Simulation summary

Crystal & Space group & Case & Theory & Remark & me* [m_e] \\
\hline
Hf1 S4 Se4 Sn3 & - & 2D form & DFT (PBEsol) & - & 0.36 \\
Ba2 Nb2 O12 Sr1 Zr2 & R-3m, no. 166 & - & DFT-LDA & - & 0.56 \\
Ga2 S4 Zn1 & R-3m, no. 166 & 2D form, thickness 1 layer & revPBE+D3(BJ) & - & 0.21 \\
3R-InSe & - & 2D form, 3 monolayers & LDA (VWN) & - & 0.13 \\
Li1 Na1 O6 Ta2 & R3, no. 146 & - & rSCAN & - & 0.91 \\
S1 Se8 & P1, no. 1 & - & PBE+D3(BJ) & - & 0.12 \\
Br2 Cl4 Cs1 Rb1 Sn1 & I-4m2, no. 119 & - & rev-vdW-DF2 & - & 0.51 \\
3R-MoSSe & - & 2D form, 2 monolayers & DFT-LDA & doubtful & 0.73 \\
CuI & P3m1 & sheet, 1 layer & PBE+D3(BJ) & - & 0.36 \\
Al1 As3 Ga3 N1 & Cm, no. 8 & - & DFT (PBE) & doubtful: the gap is so narrow that the bands may be inverted & 0.04 \\
Ca1 Cl1 P1 Sr1 & P4/mmm, no. 123 & - & revPBE+D3(BJ) & - & 0.26 \\
WMoTe4 & Pmma & sheet, 1 layer & rev-vdW-DF2 & - & 0.46 \\